Q: What does r2SCAN+rVV10 give for I-42d ZnSiAs2(101) covered by I-42d AgAlS2(101)?
A: The interface dipole potential step is 0.38 eV.

Q: What does r2SCAN+rVV10 give for P63/mmc AuSn(10-11) on P213 RuSi(100)?
A: The interface dipole barrier is -0.38 eV.

Task: estimate the r2SCAN+rVV10 result for I-42m Zr3GeO8(001) covered by I-43d Sc4C3(100).
Answer: interface dipole barrier -1.55 eV

Q: What does r2SCAN+rVV10 give for I4/mcm CuAl2(101) on P3121 GeO2(10-11)?
A: The interface dipole barrier is 0.08 eV.

Task: estimate the r2SCAN+rVV10 result for I41/amd ScVO4(101) on F-43m Li2AgSb(110).
Answer: interface dipole barrier -0.47 eV

Q: What does r2SCAN+rVV10 give for I4/mmm TiAl3(112) on P41212 SiO2(101)?
A: The interface dipole barrier is 0.56 eV.

Task: estimate the r2SCAN+rVV10 result for P-3m1 CaMg2Sb2(0001) covered by Pnma BaCu2S2(001).
Answer: interface dipole barrier 1.57 eV

Task: estimate the r2SCAN+rVV10 result for I-42d CuAlS2(101) covered by I-42d ZnGeP2(101), lattice match 2.
Answer: interface dipole potential step -0.33 eV

Q: What does r2SCAN+rVV10 give for Fm-3m HfO2(111) covered by Fm-3m LaMg3(111)?
A: The interface dipole barrier is 0.01 eV.

Q: What does r2SCAN+rVV10 give for an In2Se3-tet/SnSb2Te4 van der Waals heterostructure?
A: The interfacial dipole step ΔV is 0.01 eV.

Q: What does r2SCAN+rVV10 give for Pnma MgB4(100) covered by P-3m1 CaCd2As2(0001)?
A: The interface dipole barrier is 0.26 eV.

Task: estimate the r2SCAN+rVV10 result for P41212 MgAs4(100) covered by R3m BaTiO3(11-20).
Answer: interface dipole barrier -0.46 eV

Task: estimate the r2SCAN+rVV10 result for a ZrNI/BiTeI van der Waals heterostructure (remark: unreliable, as it has next to no gap).
Answer: interfacial dipole step ΔV -0.03 eV